HSE06 predicts that Ti2NbCo3 (space group C2/c) has a DOS within ~0.4 eV of EF of 0.339 states/eV per atom.
GGA-PBEsol gives a neutral vacant magnesium site (Va_{Mg}) (9-fold site) in Ga2Mg4N (space group I41/amd, tetragonal) (28-atom supercell) a DOS within ~0.4 eV of EF of 0.261 states/eV per atom.
r²SCAN gives Cu2YSi2 (space group Fmmm, orthorhombic) a DOS within ~0.4 eV of EF of 0.214 states/eV per atom, a G_VRH of 80.32 GPa, an E_VRH of 198.5 GPa, a Poisson's ratio (Hill) of 0.236, an isotropic aggregate VP of 6.328 km/s and an aggregate shear-wave velocity VS of 3.720 km/s.
HSE06 predicts that a neutral tungsten-on-molybdenum antisite defect (W_{Mo}) in MoW4Ta (space group P21/m, monoclinic) (24-atom supercell) has a DOS within ~0.4 eV of EF of 0.309 states/eV per atom.
vdW-DF2 gives a neutral Al-on-Mn antisite (next to 8 Al and 6 Mn) in Mn3FeAl4 (space group P4/mmm) (32-atom cell) a DOS within ~0.4 eV of EF of 0.799 states/eV per atom, a spin polarization around the Fermi energy of -41.69 %, a M_tot per cell of 21.7 Bohr magnetons and a largest atomic spin magnetic moment of 2.153 Bohr magnetons.
HSE06 predicts that arsenic at the phosphorus position (As_{P}) (6-fold site) in Co5LaP3 (space group Cmcm, orthorhombic) (sublattice concentration 1/12) has a DOS within ~0.4 eV of EF of 0.372 states/eV per atom.
GGA-PBEsol predicts that silver at the rhodium position (Ag_{Rh}) in Ga4RhIr2 (space group I4/mmm, tetragonal) (sublattice concentration 1/4) has a DOS within ~0.4 eV of EF of 0.439 states/eV per atom.
r²SCAN+SOC predicts that a neutral scandium-on-hafnium antisite defect (Sc_{Hf}) (next to 4 Ti and 8 Zr) in TiZr4Hf2Sc (space group P4/mmm, tetragonal) (32-atom supercell) has a DOS within ~0.4 eV of EF of 1.394 states/eV per atom.
r²SCAN gives a neutral Mg-on-Fe antisite in Mg2FeGa3 (space group P63/mmc) (36-atom cell) a DOS within ~0.4 eV of EF of 0.353 states/eV per atom, a spin polarization around the Fermi energy of -30.89 %, a M_tot per cell of 9.914 Bohr magnetons and a largest atomic spin magnetic moment of 2.355 Bohr magnetons.
rev-vdW-DF2 predicts that niobium at the titanium position (Nb_{Ti}) in L12 Pd3Ti (sublattice concentration 1/8) (remark: doubtful) has a DOS within ~0.4 eV of EF of 1.083 states/eV per atom.
r²SCAN gives gold at the bismuth position (Au_{Bi}) in Sc4GeCBi (space group P21/m, monoclinic) (sublattice concentration 1/4) a DOS within ~0.4 eV of EF of 0.383 states/eV per atom.
GGA-PBEsol predicts that a neutral copper-on-cobalt antisite defect (Cu_{Co}) in Al6CuCo (space group Pmmm, orthorhombic) (32-atom supercell) has a DOS within ~0.4 eV of EF of 0.436 states/eV per atom.
HSE06 predicts that palladium at the rhodium position (Pd_{Rh}) in L12 Rh3Nb (with 16.7% palladium) has a DOS within ~0.4 eV of EF of 0.469 states/eV per atom.
HSE06 gives a neutral vacant ruthenium site (Va_{Ru}) in Ru2LaGeP (space group I4mm, tetragonal) (25-atom supercell) a DOS within ~0.4 eV of EF of 0.357 states/eV per atom.
SCAN+rVV10 predicts that silver at the scandium position (Ag_{Sc}) (15-fold site) in Sc5Ge3 (space group P63/mcm, hexagonal) (sublattice concentration 1/20) has a DOS within ~0.4 eV of EF of 0.598 states/eV per atom.
TM gives Ti5Se8 (space group C2/m, monoclinic) a DOS within ~0.4 eV of EF of 0.682 states/eV per atom.